Calculated properties

NbTaCu6Te8 (space group P-4m2, no. 115) (wavelength: 270) was studied in HSE06 with independent particles, at long wavelengths, where its static refractive index (HSE06, independent-particle approximation) equals 2.98 and its static birefringence Δn (HSE06, IPA) equals 0.000.
6H-Ta2Ba4O9 (space group P63/m, no. 176) (wavelength: 589) was studied in HSE06 with independent particles, at long wavelengths, where its static refractive index (HSE06, independent-particle approximation) equals 1.87 and its static birefringence Δn (HSE06, IPA) equals 0.061.
Within HSE06 with independent particles, at long wavelengths, SnSrGeO5 (space group C2/c, no. 15) (wavelength: 589) is found to have a static refractive index (HSE06, independent-particle approximation) of 1.77 and a static birefringence Δn (HSE06, IPA) of 0.035.
terbium disulfide (space group P21/c, no. 14) (wavelength: 193) was studied in HSE06 with independent particles, at long wavelengths, where its static refractive index (HSE06, independent-particle approximation) equals 2.80 and its static birefringence Δn (HSE06, IPA) equals 0.399.
CuYTe2 (space group P3m1, no. 156) (wavelength: 248) was studied in HSE06 with independent particles, at long wavelengths, where its static refractive index (HSE06, independent-particle approximation) equals 3.03 and its static birefringence Δn (HSE06, IPA) equals 0.011.
Within HSE06 with independent particles, at long wavelengths, magnesium zirconium trioxide (space group R-3, no. 148) (wavelength: 193) is found to have a static refractive index (HSE06, independent-particle approximation) of 1.90 and a static birefringence Δn (HSE06, IPA) of 0.091.